First-principles data

crystal, symmetry, functional, remark, result
Ba3Ni2Sn7 intermetallic, No. 65, r2SCAN, -, ε2^inter(3 eV) 12; ε2^inter(5 eV) 5.5
sodium strontium bromide Na6SrBr8, No. 225, HSE06, -, theoretical band-gap energy 5.50 eV
trigonal Cl9Cs3Sb2, No. 164, r2SCAN+rVV10, -, average QTAIM atomic volume of Cs 38.5 Å3; average QTAIM atomic volume of Sb 18.1 Å3; average QTAIM atomic volume of Cl 33.0 Å3
S2Se3SiY6, No. 12, r2SCAN, -, volume 23.3 Å3/atom
PdBiSb, F-43m, r2SCAN+rVV10, -, bare conduction-electron plasma energy Ep 4.15 eV; lowest bulk plasmon energy 14.80 eV; plasmonic quality factor −ε1/ε2 at 633 nm 0.26; solar energy absorption of an opaque layer 28 %; luminous transmittance of a 10 nm thick film 17 %; ⟨ε2^inter⟩ (800–2500 nm) 85
B2BaGeSe6, No. 1, r2SCAN shifted to the HSE06 gap, -, refractive index at 589 nm in a direction 31° from the a axis 2.72; index of refraction at 589 nm along a principal axis tilted 36° from b 2.76; 589 nm refractive index for polarization 38° off the c-axis 2.94
magnesium titanium telluride MgTi4Te8, No. 166, r2SCAN+rVV10, -, main component Vzz of the EFG tensor at Mg 0.06 ×10²¹ V/m²; electric field gradient asymmetry η at the magnesium nucleus 0.00; magnitude of the Mg quadrupole coupling constant 0.287 MHz; maximum magnesium nuclear quadrupole resonance (NQR) frequency 0.086 MHz
TaRh5In4, P4/mmm, r2SCAN, -, elastic shear modulus 59.6 GPa; modulus of elasticity in tension 160 GPa; negative ratio of transverse to axial strain 0.34; crystal density 11.7 g/cm3; bulk modulus (K) 166 GPa; universal anisotropy factor AU 1.0
Rb2NaLaCl6, P21/c, r2SCAN, -, r2SCAN gap without SOC 5.40 eV
CrGeSbO6, P42nm, r2SCAN+U, -, single-crystal elastic constant C11 305 GPa; single-crystal elastic constant C12 195 GPa; single-crystal elastic constant C13 153 GPa; single-crystal elastic constant C33 515 GPa; single-crystal elastic constant C44 133 GPa; single-crystal elastic constant C66 237 GPa
KNaRhCl6, P312, r2SCAN+rVV10, -, formation energy per atom -1.36 eV/atom
NaAgGeF6, P-31c, r2SCAN, -, average QTAIM atomic volume of Na 8.3 Å3; average QTAIM atomic volume of Ag 20.9 Å3; average QTAIM atomic volume of Ge 5.5 Å3; average QTAIM atomic volume of F 15.1 Å3
MgIn2Al intermetallic, No. 119, r2SCAN, -, theoretical band-gap energy 0.00 eV
Mn6CoRu intermetallic, No. 65, r2SCAN, -, bulk resistivity times mean free path along the axis where the product is largest 24.8 ×10⁻¹⁶ Ω m²; spin polarization of the current 20 %
iron manganese antimonide Fe2MnSb, No. 225, r2SCAN, -, largest spin magnetic moment in an atom-centered sphere 3.43 Bohr magnetons
SmRhBi intermetallic, No. 62, r2SCAN, -, formation energy per atom -0.83 eV/atom
Mn2SSe2, No. 166, HSE06, -, theoretical Eg (one spin channel) 2.11 eV
lithium gadolinium scandium fluoride Li2GdScF8, No. 82, r2SCAN, -, theoretical band-gap energy 6.46 eV
TaFeRhGa, F-43m, r2SCAN, -, magnetic moment per atom 0.00 μB/atom
K3VMo3O13·2H2O, No. 12, r2SCAN shifted to the HSE06 gap, -, photon energy at which the direct absorption coefficient reaches 1 μm⁻¹ 4.50 eV; theoretical excess of the optical onset over the energy gap 0.04 eV; photon energy at which the direct absorption coefficient reaches 10 μm⁻¹ 4.65 eV; α_direct at λ = 589 nm 0.00 per μm; ideal solar cell efficiency for a 0.5 μm thick absorber with direct absorption only 0.0 %
Ag2Ge3Te4, No. 12, r2SCAN+rVV10 shifted to the HSE06 gap, -, refractive index at 589 nm for light polarized along b 4.72; refractive index at 589 nm in a direction 14° from the a axis 5.02; 589 nm refractive index for polarization 23° off the c-axis 4.84
O2ScTeY, No. 11, r2SCAN shifted to the HSE06 gap, -, long-wavelength refractive index 2.45; clamped-ion dielectric permittivity ε(∞) 6.01; refractive index at 589 nm 2.61; Δn (long-wavelength limit) 0.155; birefringence Δn at 589 nm 0.210; photon energy at which the direct absorption coefficient reaches 1 μm⁻¹ 3.12 eV
LiFeF6, P42nm, r2SCAN+U, elastically unstable, crystal density 3.20 g/cm3
Hf2Ni3Zn2, R-3m, r2SCAN, -, formation energy per atom -0.37 eV/atom